Simulation summary

| compound | case | method | remark | quadrupole coupling C_Q of ⁶⁷Zn [MHz] | field-gradient asymmetry η |
|---|---|---|---|---|---|
| InGaZnO₄ with an amorphous structure | Zn atom (bonded to 4 O; 3.00 Å from the defect) at an O vacancy holding one H (charge +1; as H on metal; the missing O was bonded to 3 In and 1 Zn; nearest metals Zn at 2.1 Å, In at 2.1 Å, In at 2.6 Å, In at 2.8 Å and Ga at 3.0 Å) | DFT (r2SCAN) | such values missed their lab check; a learned potential made the glass; the structure isn't a minimum in HSE06 | -20.3 | 0.79 |